{"compound": "W3VS7Se", "space_group": "Pm", "system": "neutral V-on-W antisite (next to 4 S and 2 Se), 24-atom cell", "method": "HSE06+D3(BJ)", "density of states within about 0.4 eV of the Fermi level [states/eV per atom]": 0.267}
{"compound": "full-Heusler Co2FeGe", "method": "mBEEF", "density of states within about 0.4 eV of the Fermi level [states/eV per atom]": 0.314, "largest spin moment on one atom [μB]": 3.087}
{"compound": "Ga4InPt3Ca2", "space_group": "No. 21", "system": "Zn-for-Ga substitution (site 1 of 3), 1 in 12", "method": "r²SCAN+SOC", "density of states within about 0.4 eV of the Fermi level [states/eV per atom]": 0.422}
{"compound": "YCuZnAl2", "space_group": "I4mm", "system": "neutral Zn vacancy, 25-atom cell", "method": "r2SCAN", "remark": "doubtful: the average over energy may be far from the value at the Fermi level itself, and can even change the other way", "density of states within about 0.4 eV of the Fermi level [states/eV per atom]": 0.421}
{"compound": "NpOSe", "space_group": "No. 129", "method": "PBEsol", "remark": "doubtful", "density of states within about 0.4 eV of the Fermi level [states/eV per atom]": 1.680, "spin polarisation near the Fermi level [%]": 98.31}
{"compound": "TaTiSb", "space_group": "No. 139", "system": "neutral Ta-on-Ti antisite, 30-atom cell", "method": "r2SCAN", "density of states within about 0.4 eV of the Fermi level [states/eV per atom]": 0.587}
{"compound": "RhMn3Nb2", "space_group": "No. 194", "method": "LDA", "density of states within about 0.4 eV of the Fermi level [states/eV per atom]": 1.110}
{"compound": "CdSnBi2", "space_group": "I-42d", "method": "PBEsol", "density of states within about 0.4 eV of the Fermi level [states/eV per atom]": 0.167}
{"compound": "In3Mg4", "space_group": "No. 176", "method": "PBEsol", "density of states within about 0.4 eV of the Fermi level [states/eV per atom]": 0.403}
{"compound": "NiZr5Sb3", "space_group": "No. 193", "system": "Co-for-Ni substitution, 25% Co", "method": "MGGAC", "density of states within about 0.4 eV of the Fermi level [states/eV per atom]": 0.636}
{"compound": "PtMn3Nb2", "space_group": "No. 166", "system": "Ag-for-Pt substitution, 1 in 4", "method": "r2SCAN", "density of states within about 0.4 eV of the Fermi level [states/eV per atom]": 0.962}
{"compound": "Mo3Co3Al2", "space_group": "R32", "method": "PBEsol", "density of states within about 0.4 eV of the Fermi level [states/eV per atom]": 0.883}